Calculated properties

r2SCAN+rVV10 predicts that NaTlHfCl6 (P-31c) has a Hf-site Vzz of -1.30 ×10²¹ V/m², a ηQ(Hf) of 0.00, a Hf quadrupolar coupling magnitude of 106 MHz, a highest zero-field quadrupole resonance frequency of the Hf nuclei of 22.8 MHz, a Cl-site Vzz of 6.68 ×10²¹ V/m² and a ηQ(Cl) of 0.28.